Relaxed structures from a DFT study of Re on Ge's site in Ge4Se3S (P-1)

They can include metastable forms and reference structures, such as a clean host or a free molecule. Learned potentials proposed many of the starting structures, and made any amorphous part.

A periodic cell (Ge31ReS8Se24, charge +3, atomic moments summing to 1.7 μB), relaxed in r2SCAN+rVV10 with forces of up to 0.18 eV/Å left:
64
Lattice="-11.7588 0.0165 -0.0215 3.5389 -2.9523 -10.8487 -3.7098 -11.5476 0.0072" pbc="T T T"
Re -11.88 -13.596 -10.145
Ge -7.196 -7.448 -9.929
Ge -5.776 -13.372 -9.513
Ge -9.247 -10.57 -9.5
Ge -1.142 -7.758 -9.478
Se -2.396 -14.027 -9.412
Se -0.018 -11.15 -9.443
Ge -3.457 -10.564 -9.447
Ge 1.302 -5.072 -9.37
Se -7.214 -4.665 -9.433
Ge -4.558 -4.706 -9.426
Se -9.557 -8.048 -9.297
Se -8.26 -13.747 -9.237
Se -5.951 -10.866 -9.176
Se -3.609 -8.066 -9.171
Se -1.207 -5.229 -9.191
Se -7.669 -2.113 -7.569
Se -6.638 -7.771 -7.258
S -2.875 -11.078 -7.101
S -8.903 -10.825 -7.12
S -4.153 -5.081 -7.061
Se -0.62 -8.182 -7.021
S -10.009 -5.196 -7.042
Se -1.625 -2.249 -7.025
Ge -12.262 -10.736 -6.855
Ge -7.633 -4.637 -6.857
Ge 0.915 -1.901 -6.865
Ge -8.901 -13.247 -6.804
Ge -6.537 -10.297 -6.742
Ge -9.864 -7.648 -6.735
Ge -4.162 -7.497 -6.712
Ge -1.734 -4.79 -6.716
Ge -8.917 -1.21 -4.24
Ge -10.239 -9.727 -4.056
Ge -7.881 -6.971 -4.098
Ge -5.451 -4.023 -4.1
Ge -11.291 -3.912 -4.134
Ge -3.168 -1.128 -4.096
Ge -4.309 -9.658 -3.952
Ge -2.044 -6.903 -4.023
Se -10.142 -12.284 -3.822
S -8.912 -3.609 -3.83
S -3.07 -3.545 -3.768
Se -4.3 -12.188 -3.726
S -7.843 -9.372 -3.694
Se -5.381 -6.569 -3.683
Se -11.289 -6.416 -3.697
S -1.969 -9.32 -3.536
Se -9.292 -0.762 -1.732
Se -8.326 -6.494 -1.604
Se -2.437 -6.361 -1.56
Se -5.956 -3.631 -1.601
Se -11.914 -3.362 -1.551
Se -3.541 -0.724 -1.598
Se -10.81 -9.323 -1.509
Se -4.832 -9.406 -1.381
Ge -8.462 -3.965 -1.424
Ge -2.71 -3.82 -1.381
Ge 0.032 -0.917 -1.37
Ge -13.255 -9.873 -1.266
Ge -7.431 -9.757 -1.3
Ge -6.033 -1.119 -1.285
Ge -10.798 -6.779 -1.209
Ge -4.886 -6.761 -1.089

A periodic cell (Ge31ReS8Se24, charge +1, atomic moments summing to 1.7 μB), relaxed in r2SCAN+rVV10 with forces of up to 0.10 eV/Å left:
64
Lattice="-11.7588 0.0165 -0.0215 3.5389 -2.9523 -10.8487 -3.7098 -11.5476 0.0072" pbc="T T T"
Re -0.237 -13.236 -10.364
Ge -5.75 -13.47 -9.478
Ge -9.36 -10.523 -9.532
Ge -6.906 -7.739 -9.511
Ge -1.081 -7.697 -9.49
Ge 1.332 -4.83 -9.496
Se -2.489 -13.833 -9.421
Se -0.123 -10.891 -9.432
Ge -3.444 -10.586 -9.402
Ge -4.406 -4.89 -9.387
Se -8.22 -13.884 -9.264
Se -6.94 -5.23 -9.289
Se -5.947 -10.942 -9.175
Se -3.578 -8.063 -9.172
Se -9.432 -8.016 -9.234
Se -1.163 -5.178 -9.179
Se -7.64 -2.181 -7.884
S -8.92 -10.917 -7.161
S -9.94 -5.123 -7.157
S -2.927 -10.984 -7.049
Se -0.624 -8.096 -7.005
Se -6.54 -8 -6.993
S -4.025 -5.172 -7.006
Se -1.601 -2.263 -6.986
Ge -2.751 -13.392 -6.878
Ge -8.977 -13.331 -6.923
Ge -12.289 -10.656 -6.9
Ge -7.577 -4.589 -6.935
Ge -9.867 -7.555 -6.755
Ge -6.533 -10.551 -6.717
Ge -4.007 -7.59 -6.673
Ge -1.617 -4.8 -6.681
Ge -8.98 -1.188 -4.159
Ge -10.346 -9.725 -4.053
Ge -7.96 -6.917 -4.107
Ge -5.438 -3.952 -4.143
Ge -3.094 -1.123 -4.102
Ge -4.31 -9.725 -4.042
Ge -2.042 -6.932 -4.03
Ge 0.402 -3.885 -4.024
Se -10.177 -12.276 -3.858
Se -5.415 -6.517 -3.789
Se -11.301 -6.425 -3.756
S -8.949 -3.582 -3.785
S -3.042 -3.537 -3.761
S -7.943 -9.336 -3.733
Se -4.267 -12.207 -3.615
S -2.019 -9.343 -3.486
Se -8.378 -6.483 -1.605
Se -2.492 -6.351 -1.589
Se -5.957 -3.609 -1.63
Se -9.307 -0.773 -1.638
Se -3.58 -0.673 -1.629
Se -10.893 -9.349 -1.516
Se -4.97 -9.278 -1.526
Se -11.86 -3.401 -1.514
Ge -7.56 -9.704 -1.358
Ge -8.473 -3.953 -1.393
Ge -2.632 -3.804 -1.368
Ge -4.991 -6.663 -1.267
Ge -6.068 -1.085 -1.336
Ge -13.387 -9.909 -1.174
Ge -10.892 -6.806 -1.244
Ge 0.016 -0.884 -1.157

A periodic cell (Ge31ReS8Se24, charge -1), relaxed in r2SCAN+rVV10 with forces of up to 0.29 eV/Å left:
64
Lattice="-11.7588 0.0165 -0.0215 3.5389 -2.9523 -10.8487 -3.7098 -11.5476 0.0072" pbc="T T T"
Re -0.249 -13.23 -10.445
Ge -5.718 -13.517 -9.491
Se -0.139 -10.86 -9.459
Ge -9.387 -10.534 -9.547
Ge -6.885 -7.779 -9.479
Ge -1.067 -7.714 -9.526
Ge 1.329 -4.756 -9.538
Se -2.54 -13.792 -9.44
Ge -3.402 -10.635 -9.384
Ge -4.384 -4.918 -9.374
Se -6.912 -5.281 -9.256
Se -8.189 -13.926 -9.241
Se -5.919 -10.987 -9.184
Se -3.56 -8.1 -9.178
Se -9.413 -8.014 -9.221
Se -1.167 -5.186 -9.196
Se -7.651 -2.178 -7.951
S -8.913 -10.944 -7.183
S -9.949 -5.096 -7.19
S -2.895 -11.015 -7.05
Se -6.512 -8.075 -6.97
Se -0.61 -8.1 -7.027
S -4.007 -5.215 -7
Ge -7.58 -4.536 -6.952
Se -1.566 -2.298 -6.985
Ge -9.013 -13.365 -6.938
Ge -12.248 -10.681 -6.926
Ge 1.004 -1.898 -6.888
Ge -9.874 -7.52 -6.76
Ge -6.52 -10.628 -6.729
Ge -3.974 -7.641 -6.673
Ge -1.592 -4.831 -6.697
Ge -9.029 -1.148 -4.165
Ge -7.978 -6.905 -4.106
Ge -5.441 -3.926 -4.132
Ge -3.061 -1.125 -4.078
Ge -10.406 -9.664 -4.017
Ge -4.383 -9.732 -3.997
Ge -2.079 -6.981 -4.015
Ge 0.347 -3.862 -3.986
Se -10.213 -12.223 -3.88
Se -5.432 -6.483 -3.787
Se -11.33 -6.424 -3.784
S -8.988 -3.569 -3.811
S -7.985 -9.313 -3.729
S -3.039 -3.543 -3.733
Se -4.277 -12.193 -3.555
S -2.094 -9.365 -3.453
Se -8.407 -6.452 -1.62
Se -2.505 -6.381 -1.582
Se -6.006 -3.543 -1.645
Se -9.284 -0.795 -1.649
Se -3.615 -0.655 -1.63
Se -10.968 -9.323 -1.509
Se -5.038 -9.248 -1.5
Se -11.861 -3.409 -1.493
Ge -8.52 -3.913 -1.432
Ge -6.111 -1.023 -1.371
Ge -7.6 -9.68 -1.341
Ge -10.935 -6.8 -1.276
Ge -5.027 -6.673 -1.255
Ge -2.603 -3.837 -1.338
Ge -13.55 -9.962 -1.072
Ge 0.059 -0.76 -1.007

A periodic cell (Ge31ReS8Se24, atomic moments summing to 0.9 μB), relaxed in r2SCAN+rVV10 with forces of up to 0.15 eV/Å left:
64
Lattice="-11.7588 0.0165 -0.0215 3.5389 -2.9523 -10.8487 -3.7098 -11.5476 0.0072" pbc="T T T"
Re -0.228 -13.193 -10.456
Ge -5.711 -13.49 -9.485
Se -0.119 -10.867 -9.466
Ge -9.358 -10.524 -9.547
Ge -6.901 -7.741 -9.503
Ge -1.072 -7.685 -9.5
Ge 1.336 -4.78 -9.506
Se -2.496 -13.804 -9.426
Ge -3.416 -10.603 -9.399
Ge -4.399 -4.893 -9.392
Se -8.18 -13.902 -9.252
Se -6.938 -5.234 -9.29
Se -5.925 -10.958 -9.185
Se -3.567 -8.073 -9.183
Se -9.424 -8.013 -9.232
Se -1.163 -5.166 -9.181
Se -7.634 -2.162 -7.934
S -8.913 -10.931 -7.181
S -9.943 -5.102 -7.165
S -2.904 -10.997 -7.058
Se -0.613 -8.089 -7.015
Se -6.529 -8.029 -6.99
S -4.029 -5.184 -7.013
Ge -7.576 -4.543 -6.955
Se -1.566 -2.273 -6.988
Ge -8.985 -13.353 -6.943
Ge -12.269 -10.665 -6.929
Ge 1 -1.877 -6.884
Ge -9.865 -7.536 -6.76
Ge -6.526 -10.584 -6.731
Ge -3.994 -7.604 -6.682
Ge -1.618 -4.804 -6.685
Ge -5.44 -3.94 -4.15
Ge -8.977 -1.178 -4.168
Ge -7.975 -6.921 -4.107
Ge -3.077 -1.114 -4.091
Ge -10.382 -9.708 -4.022
Ge -4.329 -9.706 -4.047
Ge -2.052 -6.961 -4.033
Ge 0.388 -3.877 -4.015
Se -10.171 -12.261 -3.853
Se -5.425 -6.504 -3.804
Se -11.308 -6.426 -3.766
S -8.956 -3.583 -3.796
S -3.041 -3.533 -3.767
S -7.975 -9.331 -3.721
Se -4.256 -12.193 -3.613
S -2.06 -9.347 -3.458
Se -9.28 -0.793 -1.653
Se -5.026 -9.281 -1.551
Se -8.386 -6.476 -1.611
Se -2.499 -6.351 -1.601
Se -5.967 -3.6 -1.638
Se -3.576 -0.665 -1.623
Se -10.957 -9.341 -1.501
Se -11.865 -3.396 -1.512
Ge -8.486 -3.946 -1.406
Ge -2.631 -3.804 -1.371
Ge -7.592 -9.691 -1.334
Ge -10.911 -6.814 -1.254
Ge -5.005 -6.681 -1.284
Ge -6.062 -1.075 -1.337
Ge 0.051 -0.842 -1.153
Ge -13.5 -9.959 -1.084

A periodic cell (Ge31ReS8Se24, charge +2, atomic moments summing to 2.5 μB), relaxed in r2SCAN+rVV10 with forces of up to 0.12 eV/Å left:
64
Lattice="-11.7588 0.0165 -0.0215 3.5389 -2.9523 -10.8487 -3.7098 -11.5476 0.0072" pbc="T T T"
Re -0.264 -13.214 -10.324
Se -2.483 -13.857 -9.461
Ge -5.773 -13.451 -9.494
Se -0.086 -10.903 -9.465
Ge -9.255 -10.521 -9.487
Ge -6.884 -7.729 -9.5
Ge -1.092 -7.7 -9.506
Ge 1.349 -4.92 -9.469
Ge -3.471 -10.566 -9.447
Ge -4.412 -4.87 -9.388
Se -8.237 -13.858 -9.263
Se -6.946 -5.222 -9.297
Se -5.966 -10.927 -9.163
Se -3.587 -8.054 -9.171
Se -9.419 -8.028 -9.229
Se -1.147 -5.181 -9.181
Se -7.65 -2.184 -7.869
S -2.902 -11.007 -7.086
S -8.918 -10.906 -7.123
S -9.944 -5.136 -7.139
Se -0.627 -8.114 -7.019
Se -6.543 -7.986 -6.982
S -4.021 -5.161 -7.01
Se -1.594 -2.264 -7.004
Ge -2.75 -13.403 -6.89
Ge -8.976 -13.328 -6.908
Ge -12.28 -10.666 -6.907
Ge -7.574 -4.606 -6.936
Ge -6.524 -10.533 -6.692
Ge -9.874 -7.574 -6.741
Ge -4.008 -7.577 -6.668
Ge -1.618 -4.797 -6.68
Ge -5.442 -3.959 -4.156
Ge -8.966 -1.198 -4.174
Ge -10.35 -9.731 -4.055
Ge -4.33 -9.719 -4.055
Ge -7.976 -6.923 -4.102
Ge -3.111 -1.131 -4.112
Ge -2.053 -6.9 -4.04
Ge 0.41 -3.879 -4.043
Se -10.18 -12.279 -3.835
Se -5.426 -6.524 -3.801
Se -11.311 -6.41 -3.756
S -8.944 -3.581 -3.781
S -3.043 -3.543 -3.774
Se -4.277 -12.21 -3.657
S -7.959 -9.339 -3.722
S -2.028 -9.332 -3.531
Se -9.319 -0.761 -1.651
Se -8.391 -6.484 -1.597
Se -2.499 -6.35 -1.596
Se -5.946 -3.629 -1.634
Se -3.571 -0.69 -1.634
Se -10.92 -9.33 -1.51
Se -4.974 -9.277 -1.534
Se -11.871 -3.407 -1.524
Ge -7.547 -9.723 -1.351
Ge -8.463 -3.955 -1.386
Ge -2.655 -3.806 -1.385
Ge -13.362 -9.889 -1.261
Ge -4.998 -6.655 -1.29
Ge -6.052 -1.111 -1.313
Ge -10.909 -6.774 -1.247
Ge 0.005 -0.934 -1.229

A periodic cell (Ge31ReS8Se24, charge +3), relaxed in r2SCAN+rVV10:
64
Lattice="-11.7588 0.0165 -0.0215 3.5389 -2.9523 -10.8487 -3.7098 -11.5476 0.0072" pbc="T T T"
Se 0.139 -11.162 -9.755
Ge -11.778 -13.965 -9.632
Ge -6.9 -7.54 -9.561
Ge -1.111 -7.778 -9.497
Ge -5.887 -13.247 -9.435
Ge -8.919 -10.523 -9.358
Ge -3.583 -10.517 -9.352
Ge 1.325 -5.075 -9.396
Ge -4.518 -4.664 -9.365
Se -9.34 -8.074 -9.27
Se 1.25 -2.54 -9.295
Se -8.364 -13.687 -9.139
Se -3.572 -8.045 -9.113
Se -1.172 -5.286 -9.129
Se -7.087 -4.969 -9.067
Se -6.07 -10.774 -8.798
Re -11.862 -11.021 -7.545
S -2.434 -11.198 -7.161
Se -0.445 -8.577 -7.101
Se -7.685 -1.928 -7.118
S -9.501 -10.89 -7.049
Se -6.528 -7.688 -6.957
S -10.033 -5.335 -7.011
S -4.044 -5.005 -7.006
Se -1.613 -2.188 -7.009
Ge 0.926 -1.999 -6.787
Ge -9.825 -7.77 -6.748
Ge -8.874 -13.238 -6.643
Ge -3.987 -7.37 -6.598
Ge -1.656 -4.708 -6.646
Ge -7.757 -4.898 -6.509
Ge -6.501 -10.028 -5.959
Ge -2.039 -6.907 -4.172
Ge -4.341 -9.789 -4.138
Ge -10.342 -9.697 -4.117
Ge -7.979 -6.801 -4.093
Ge 0.428 -3.947 -4.107
Ge -5.477 -3.848 -4.121
Ge -9.006 -1.159 -4.132
Ge -3.139 -1.12 -4.147
S -7.911 -9.258 -3.863
S -2.009 -9.346 -3.903
Se -5.444 -6.422 -3.892
Se -4.296 -12.27 -3.827
Se -10.184 -12.246 -3.802
Se -11.292 -6.485 -3.801
S -8.933 -3.566 -3.799
S -3.073 -3.51 -3.832
Se -4.936 -9.324 -1.759
Se -2.515 -6.396 -1.707
Se -3.532 -0.654 -1.65
Se -10.787 -9.352 -1.632
Se -8.385 -6.442 -1.591
Se -5.957 -3.574 -1.6
Se -11.861 -3.52 -1.613
Se -9.39 -0.649 -1.645
Ge -13.325 -9.66 -1.533
Ge -7.415 -9.689 -1.452
Ge -2.647 -3.855 -1.454
Ge -5.021 -6.757 -1.434
Ge -8.486 -3.88 -1.413
Ge -0.104 -1.025 -1.355
Ge -10.886 -6.839 -1.323
Ge -6.033 -1.033 -1.299

A periodic cell (Ge31ReS8Se24, charge +3, atomic moments summing to 1.8 μB), relaxed in r2SCAN+rVV10 with forces of up to 0.26 eV/Å left:
64
Lattice="-11.7588 0.0165 -0.0215 3.5389 -2.9523 -10.8487 -3.7098 -11.5476 0.0072" pbc="T T T"
Ge -11.784 -13.675 -9.67
Se -0.044 -11.028 -9.572
Ge -1.065 -7.779 -9.475
Ge -6.87 -7.64 -9.53
Ge 1.36 -4.968 -9.471
Ge -5.889 -13.258 -9.428
Ge -9.215 -10.533 -9.426
Ge -4.488 -4.679 -9.402
Se -2.492 -13.971 -9.306
Ge -3.551 -10.55 -9.295
Se -9.369 -8.046 -9.319
Se -1.131 -5.272 -9.171
Se -7.028 -5.046 -9.201
Se -8.382 -13.681 -9.131
Se -3.531 -8.063 -9.093
Se -5.975 -10.801 -8.813
Re -11.91 -10.959 -7.268
S -2.484 -11.155 -7.068
S -9.955 -5.301 -7.087
Se -7.739 -1.983 -7.113
S -9.486 -10.843 -7.043
Se -0.455 -8.499 -7.045
S -4.014 -5.035 -7.036
Se -1.634 -2.227 -7
Se -6.531 -7.728 -6.94
Ge -9.795 -7.713 -6.786
Ge 0.895 -1.997 -6.782
Ge -8.94 -13.216 -6.666
Ge -7.635 -4.892 -6.708
Ge -1.628 -4.741 -6.69
Ge -3.991 -7.382 -6.584
Ge -6.491 -10.052 -5.884
Ge -2.031 -6.915 -4.179
Ge -11.293 -3.962 -4.165
Ge -4.329 -9.816 -4.11
Ge -10.341 -9.721 -4.11
Ge -7.99 -6.79 -4.099
Ge -5.475 -3.857 -4.117
Ge -9.005 -1.17 -4.124
Ge -3.138 -1.153 -4.145
S -7.902 -9.26 -3.856
S -2.009 -9.346 -3.865
Se -5.451 -6.421 -3.91
Se -10.186 -12.262 -3.795
Se -4.302 -12.288 -3.847
Se -11.275 -6.515 -3.827
S -8.901 -3.571 -3.802
S -3.069 -3.535 -3.834
Se -4.931 -9.318 -1.75
Se -2.509 -6.418 -1.703
Se -11.851 -3.561 -1.674
Se -10.773 -9.366 -1.633
Se -8.374 -6.465 -1.585
Se -5.958 -3.578 -1.591
Se -9.417 -0.679 -1.649
Se -3.542 -0.665 -1.649
Ge -13.312 -9.699 -1.488
Ge -2.624 -3.884 -1.461
Ge -7.402 -9.699 -1.437
Ge -5.017 -6.749 -1.44
Ge -8.486 -3.904 -1.418
Ge -10.878 -6.855 -1.331
Ge -0.141 -1.065 -1.344
Ge -6.036 -1.039 -1.286

A periodic cell (Ge31ReS8Se24, charge +1, atomic moments summing to 1.7 μB), relaxed in r2SCAN+rVV10 with forces of up to 0.13 eV/Å left:
64
Lattice="-11.7588 0.0165 -0.0215 3.5389 -2.9523 -10.8487 -3.7098 -11.5476 0.0072" pbc="T T T"
Ge -6.98 -7.695 -9.595
Ge -5.766 -13.468 -9.537
Ge -4.474 -4.83 -9.491
Ge -1.041 -7.757 -9.363
Ge 1.414 -4.776 -9.397
Se -8.299 -13.826 -9.332
Ge -11.763 -13.192 -9.318
Se -5.819 -10.943 -9.251
Ge -9.497 -10.577 -9.252
Se -7.007 -5.152 -9.298
Ge -3.27 -10.579 -9.238
Se -3.553 -8.057 -9.23
Se -9.487 -8.034 -9.199
Se -1.097 -5.2 -9.188
Se -2.468 -13.768 -9.116
Se -0.106 -10.849 -8.293
Se -6.527 -8.034 -7.098
S -9.886 -5.132 -7.074
S -4.079 -5.135 -7.111
S -8.71 -10.995 -7.033
Se -7.488 -2.342 -6.99
Se -1.731 -2.237 -7.029
S -3.017 -10.86 -6.797
Ge -6.369 -10.568 -6.772
Se -0.686 -7.94 -6.809
Ge -4.033 -7.554 -6.761
Ge -7.469 -4.857 -6.79
Ge -4.953 -1.89 -6.832
Ge -9.911 -7.515 -6.704
Ge -1.699 -4.77 -6.711
Ge -2.953 -13.301 -6.615
Re -0.884 -10.274 -5.878
Ge -12.518 -12.483 -4.312
Ge -10.43 -9.946 -4.322
Ge -4.462 -9.799 -4.298
Ge -8.004 -6.938 -4.262
Ge -2.042 -6.788 -4.218
Ge -5.46 -3.993 -4.178
Ge 0.414 -3.838 -4.184
Ge -3.115 -1.213 -4.189
S -8.042 -9.371 -3.965
S -2.009 -9.322 -3.983
Se -4.314 -12.3 -3.852
Se -5.459 -6.532 -3.906
Se -11.303 -6.382 -3.871
S -8.961 -3.375 -3.947
Se -10.075 -12.352 -3.831
S -3.062 -3.621 -3.82
Se -10.835 -9.339 -1.89
Se -9.426 -0.616 -1.865
Se -4.955 -9.388 -1.786
Se -8.414 -6.387 -1.759
Se -2.527 -6.501 -1.69
Se -5.969 -3.636 -1.677
Se -11.857 -3.547 -1.689
Se -3.523 -0.686 -1.68
Ge -7.491 -9.694 -1.574
Ge -8.519 -3.839 -1.555
Ge -13.292 -9.68 -1.535
Ge -5.048 -6.871 -1.425
Ge -10.886 -6.807 -1.403
Ge -2.627 -3.946 -1.443
Ge -0.165 -1.027 -1.362
Ge -5.994 -1.125 -1.295

A periodic cell (Ge31ReS8Se24, charge -1), relaxed in r2SCAN+rVV10 with forces of up to 0.23 eV/Å left:
64
Lattice="-11.7588 0.0165 -0.0215 3.5389 -2.9523 -10.8487 -3.7098 -11.5476 0.0072" pbc="T T T"
Ge -6.978 -7.737 -9.593
Ge -5.766 -13.49 -9.521
Ge -4.457 -4.855 -9.482
Ge -1 -7.78 -9.355
Ge 1.416 -4.766 -9.386
Se -8.297 -13.855 -9.315
Ge -11.749 -13.175 -9.322
Ge -3.255 -10.627 -9.258
Se -6.993 -5.195 -9.305
Se -5.807 -10.97 -9.229
Ge -9.519 -10.617 -9.247
Se -9.484 -8.056 -9.178
Se -3.525 -8.083 -9.223
Se -1.082 -5.215 -9.162
Se -2.465 -13.763 -9.094
Se -0.122 -10.852 -8.296
Se -6.512 -8.056 -7.098
S -4.064 -5.161 -7.103
S -9.871 -5.143 -7.071
S -8.711 -11.025 -7.035
Se -7.476 -2.367 -7.01
Se -1.726 -2.252 -7.02
S -3.058 -10.844 -6.794
Se -0.688 -7.929 -6.794
Ge -4.01 -7.586 -6.769
Ge -7.46 -4.872 -6.792
Ge -4.948 -1.907 -6.818
Ge -6.363 -10.588 -6.739
Ge -9.929 -7.538 -6.681
Ge -1.687 -4.785 -6.669
Ge -2.935 -13.249 -6.593
Re -12.635 -10.281 -5.868
Ge -12.491 -12.327 -4.439
Ge -10.59 -10.022 -4.437
Ge -4.524 -9.742 -4.268
Ge -8.023 -6.968 -4.237
Ge -2.082 -6.805 -4.249
Ge -5.493 -3.972 -4.157
Ge 0.456 -3.875 -4.195
Ge -3.148 -1.157 -4.163
S -8.028 -9.358 -3.957
S -2.073 -9.295 -4.045
Se -4.351 -12.27 -3.857
Se -5.471 -6.517 -3.894
Se -11.319 -6.413 -3.88
S -8.959 -3.423 -3.948
Se -10.066 -12.385 -3.835
S -3.097 -3.57 -3.818
Se -10.895 -9.37 -1.947
Se -9.446 -0.581 -1.93
Se -4.975 -9.366 -1.741
Se -2.545 -6.464 -1.697
Se -8.429 -6.415 -1.731
Se -5.998 -3.627 -1.664
Se -11.871 -3.548 -1.708
Se -3.551 -0.653 -1.661
Ge -13.363 -9.647 -1.624
Ge -7.534 -9.642 -1.597
Ge -8.564 -3.848 -1.596
Ge -2.646 -3.919 -1.457
Ge -10.909 -6.868 -1.419
Ge -5.059 -6.845 -1.412
Ge -0.15 -1.022 -1.39
Ge -6.037 -1.095 -1.313

A periodic cell (Ge31ReS8Se24, charge +5), relaxed in r2SCAN+rVV10 with forces of up to 0.11 eV/Å left:
64
Lattice="-11.7588 0.0165 -0.0215 3.5389 -2.9523 -10.8487 -3.7098 -11.5476 0.0072" pbc="T T T"
Ge -3.934 -10.282 -10.015
Se 0.01 -11.164 -9.717
Ge -11.816 -13.822 -9.609
Ge -6.89 -7.592 -9.579
Ge -5.932 -13.222 -9.466
Ge -8.889 -10.592 -9.45
Ge -1.189 -7.754 -9.519
Se -9.352 -8.102 -9.41
Ge 1.34 -5.062 -9.447
Ge -4.461 -4.68 -9.366
Se -2.505 -14.044 -9.282
Se -7.025 -5.014 -9.21
Se -8.398 -13.682 -9.1
Se -3.634 -7.947 -9.105
Se -1.144 -5.284 -9.081
Se -6.177 -10.743 -8.908
Re -11.89 -11.034 -7.472
S -9.512 -10.818 -7.061
Se -0.406 -8.614 -7.139
S -9.926 -5.392 -7.089
Se -7.752 -1.973 -7.079
S -4.048 -4.971 -6.975
Se -1.591 -2.155 -6.995
S -2.268 -11.304 -6.875
Ge -9.737 -7.815 -6.927
Se -6.607 -7.682 -6.946
Ge 0.907 -2.097 -6.81
Ge -7.592 -5.036 -6.712
Ge -8.924 -13.192 -6.627
Ge -1.671 -4.682 -6.6
Ge -4.051 -7.325 -6.545
Ge -6.535 -10.013 -5.772
Ge -2.074 -6.863 -4.182
Ge -11.231 -3.949 -4.177
Ge -4.359 -9.789 -4.096
Ge -10.373 -9.726 -4.12
Ge -7.962 -6.809 -4.093
Ge -5.493 -3.796 -4.092
Ge -8.968 -1.201 -4.073
Ge -3.123 -1.122 -4.114
S -2.046 -9.298 -3.932
Se -11.308 -6.491 -3.854
Se -5.461 -6.387 -3.902
Se -10.167 -12.252 -3.764
Se -4.289 -12.265 -3.827
S -7.911 -9.267 -3.841
S -3.073 -3.497 -3.826
S -8.861 -3.624 -3.736
Se -4.94 -9.316 -1.735
Se -2.546 -6.389 -1.724
Se -11.841 -3.517 -1.704
Ge -13.35 -9.647 -1.557
Se -10.819 -9.342 -1.648
Se -5.931 -3.57 -1.56
Se -3.524 -0.659 -1.624
Se -9.398 -0.631 -1.621
Se -8.46 -6.423 -1.524
Ge -2.62 -3.845 -1.46
Ge -7.401 -9.714 -1.431
Ge -10.998 -6.835 -1.355
Ge -5.037 -6.748 -1.445
Ge -8.48 -3.824 -1.348
Ge -6.024 -1.028 -1.252
Ge -0.105 -1.025 -1.349

A periodic cell (Ge31ReS8Se24, atomic moments summing to 0.9 μB), relaxed in r2SCAN+rVV10 with forces of up to 0.12 eV/Å left:
64
Lattice="-11.7588 0.0165 -0.0215 3.5389 -2.9523 -10.8487 -3.7098 -11.5476 0.0072" pbc="T T T"
Ge -6.985 -7.709 -9.578
Ge -5.772 -13.47 -9.528
Ge -4.466 -4.842 -9.475
Ge 1.417 -4.763 -9.387
Se -8.301 -13.842 -9.311
Ge -11.753 -13.16 -9.317
Ge -3.248 -10.606 -9.271
Ge -1.034 -7.763 -9.35
Se -7.002 -5.162 -9.286
Se -5.798 -10.95 -9.234
Ge -9.489 -10.606 -9.241
Se -3.544 -8.066 -9.22
Se -9.485 -8.044 -9.172
Se -1.09 -5.195 -9.17
Se -2.466 -13.754 -9.115
Se -0.096 -10.832 -8.297
Se -6.514 -8.042 -7.084
S -9.883 -5.116 -7.067
S -4.067 -5.141 -7.096
S -8.696 -11.013 -7.026
Se -7.487 -2.332 -6.989
Se -1.718 -2.228 -7.024
S -3.015 -10.846 -6.811
Ge -6.35 -10.577 -6.75
Se -0.676 -7.936 -6.792
Ge -4.016 -7.569 -6.761
Ge -7.47 -4.842 -6.781
Ge -4.948 -1.893 -6.812
Ge -9.915 -7.503 -6.681
Ge -1.688 -4.758 -6.691
Ge -2.928 -13.258 -6.62
Re -12.605 -10.244 -5.845
Ge -10.533 -9.997 -4.412
Ge -12.5 -12.447 -4.294
Ge -4.496 -9.773 -4.315
Ge -8.012 -6.953 -4.26
Ge -2.05 -6.815 -4.216
Ge -5.466 -3.991 -4.172
Ge 0.41 -3.832 -4.17
Ge -3.105 -1.205 -4.184
S -8.077 -9.366 -3.979
S -2.054 -9.337 -3.986
Se -4.311 -12.288 -3.855
Se -5.456 -6.529 -3.904
Se -11.306 -6.376 -3.862
S -8.968 -3.373 -3.938
Se -10.063 -12.374 -3.812
S -3.065 -3.617 -3.819
Se -10.871 -9.342 -1.923
Se -9.428 -0.583 -1.859
Se -4.981 -9.381 -1.785
Se -2.534 -6.491 -1.684
Se -8.415 -6.396 -1.748
Se -5.97 -3.638 -1.666
Se -11.863 -3.538 -1.674
Se -3.524 -0.681 -1.677
Ge -7.523 -9.68 -1.601
Ge -13.315 -9.628 -1.553
Ge -8.525 -3.844 -1.557
Ge -5.058 -6.867 -1.42
Ge -10.892 -6.833 -1.397
Ge -2.633 -3.936 -1.443
Ge -0.162 -1.01 -1.37
Ge -5.997 -1.117 -1.289
